Calculated properties

1. monoclinic As1 Bi1 O3 (space group P2$_{1}$/m, monoclinic): r2SCAN+D4 E$_{f}$ -1.35 eV per atom
2. orthorhombic B1 Be1 C1 Ca1 N1 (space group Fmmm, orthorhombic): r2SCAN magnetic moment 0.00 μB/atom